[PBEsol+DMFT] Sr₂CuO₃ (space group Immm, no. 71), under biaxial strain of +2% in the (010) plane, other dimensions fixed: max. long-lived d moment (PM state) = 0.157 Bohr magnetons, max. d-shell μ_inst = 0.762 Bohr magnetons, quasiparticle mass renormalization = 1.668
[MACE-MPA-0+D3(BJ) (machine-learned potential)] Al2TaNbO8 (space group Immm): volume = 10.5 Å^3/atom